pristine W(110) compared with an amorphous Si3N4 surface carrying 4.3 NH2 and 4.3 NH groups per nm², initial uptake of tetrakis(dimethylamido)hafnium after the inhibitor acetylacetone (enol) (100 Pa; a full layer wherever it stays), precursor at 10 Pa / transition-state theory on rev-vdW-DF2//r2SCAN+rVV10 (no better than guessing on published processes) (remark: this method missed its lab check on sticking probabilities; first steps on ideal surfaces, not a film's selectivity; one patch of a glass that a learned potential made; the slab has a lower form; this approach missed its lab check on selectivity; uptake on W(110) may be too high) / log10 of the uptake rate ratio of W(110) to Si3N4 at 150 °C -20.2 / log10 of the uptake rate ratio of W(110) to Si3N4 at 250 °C -16.4 / log10 of the uptake rate ratio of W(110) to Si3N4 at 350 °C -13.7